scandium cobalt germanide (Sc2Co2Ge3) [Cmcm, #63] / DFT (r2SCAN) / volumetric mass density: 6.504 g cm⁻³ / mean nearest-neighbor separation: 2.451 angstrom / lattice parameter along the a axis: 3.873 angstrom / lattice parameter b: 16.89 angstrom / lattice constant c: 6.646 angstrom / average Co-site bond length (10 nearest neighbors): 2.602 angstrom
intermetallic PdGa [Pnma, #62] / DFT-PBEsol / volumetric mass density: 9.795 g cm⁻³ / mean nearest-neighbor separation: 2.551 angstrom / lattice parameter along the a axis: 5.374 angstrom / lattice parameter b: 4.223 angstrom / lattice constant c: 5.264 angstrom / average Ga-site bond length (6 nearest neighbors): 2.610 angstrom
BaSbTe2F [P21/c, #14] / r2SCAN+D3(BJ) / volumetric mass density: 5.557 g cm⁻³ / mean nearest-neighbor separation: 2.739 angstrom / lattice parameter along the a axis: 15.58 angstrom / lattice parameter b: 6.378 angstrom / lattice constant c: 6.418 angstrom / lattice parameter β (conventional cell): 91.65 degrees
Na3ClBr2 [P-3m1, #164] / hybrid DFT (HSE06) / volumetric mass density: 2.877 g cm⁻³ / mean nearest-neighbor separation: 2.925 angstrom / lattice parameter along the a axis: 4.157 angstrom / lattice constant c: 10.19 angstrom / average Na-site bond length (6 nearest neighbors): 2.941 angstrom